Calculated properties

a-InGaZnO4 at a low density of 4.75 g/cm³, O atom (bonded to 2 In and 2 Zn; 3.25 Å from the defect) at interstitial H (charge +1; as a hydroxyl; nearest metals Zn at 2.5 Å, In at 2.6 Å, Zn at 2.6 Å, In at 2.8 Å and In at 3.0 Å) by r2SCAN (remark: such values missed their lab check; a learned potential made the glass) => quadrupole coupling C_Q of ¹⁷O 3.06 MHz, field-gradient asymmetry η 0.64